Simulation summary

At the hybrid DFT (HSE06) level, the Au_Ga defect in wurtzite GaN (charge +1, spin 3/2, about C3v symmetry, nucleus: Ga with 4 N at 1.94 to 1.95 Å, 5.52 Å from the atom with the most spin, mean of 3 alike) shows a ⁶⁹Ga nuclear quadrupole coupling eQV_zz/h of 2.08 MHz, a quadrupole asymmetry parameter of 0.78, a spin density integrated over the atom's Voronoi cell of -0.001 electrons and a p-orbital spin population in the atom's PAW sphere of -0.001 electrons.